DFT results

CoRh2O4 (Fd-3m) by PBE+U -> total magnetic moment per atom 0.00 Bohr magnetons per atom
MoCrN$_{2}$ (No. 164), (0001)-plane biaxial strain: +1% by PW91 -> calculated energy gap 0.00 eV